DFT results

PdCrTiO6 (#102)
functional: r2SCAN meta-GGA
largest spin magnetic moment in an atom-centered sphere: 1.63 μ_B
relative energy of the lowest-lying non-altermagnetic spin structure (lowest altermagnet taken as zero): -11 meV per magnetic atom

TlMoCl6 (#166)
functional: r²SCAN+U+rVV10
volume magnetization μ0M: 0.056 T

La3TeS2 (#164)
functional: r²SCAN+rVV10
ħω_p (intraband, unscreened): 3.73 eV
lowest plasmon frequency: 11.48 eV
plasmonic quality factor −ε1/ε2 at 633 nm: 0.77
percentage of solar radiation absorbed by an opaque slab: 46 %
light transmittance τv of a 10 nm layer: 76 %
energy width ΔE of the hyperbolic window: 0.00 eV

MnNi2Cu (#123)
functional: r2SCAN meta-GGA
Vzz at the Mn nucleus: 0.80 ×10²¹ V/m²
quadrupole asymmetry parameter for manganese: 0.00
magnitude of e²qQ/h at the Mn site: 6.36 MHz
position of the highest-frequency peak in the manganese NQR spectrum: 1.91 MHz
Vzz at the Ni nucleus: -1.22 ×10²¹ V/m²
quadrupole asymmetry parameter for nickel: 0.00

Ti5Mn2Ga (#139)
functional: r2SCAN meta-GGA
ΔHf: -0.2 eV atom⁻¹

Sc6GaSn2 (#189)
functional: r2SCAN meta-GGA
avg. Bader vol. (Sc): 14.5 Å^3
avg. Bader vol. (Ga): 36.8 Å^3
avg. Bader vol. (Sn): 41.9 Å^3

Rb2Pu3AsO12 (#1)
functional: r2SCAN meta-GGA
me*: 6.60 m0

BaMg3Rh (#221)
functional: r2SCAN meta-GGA
avg. Bader vol. (Ba): 32.3 Å^3
avg. Bader vol. (Mg): 12.6 Å^3
avg. Bader vol. (Rh): 64.7 Å^3